Calculated properties

layer of atomic O on the Ru(10-11) surface, 10.6 × 10¹⁴ O atoms/cm² by rev-vdW-DF2 (remark: this method missed its lab check on pure metals) => layer adsorption energy per O atom, referenced to H2O(g) minus H2(g), exothermic negative -0.22 eV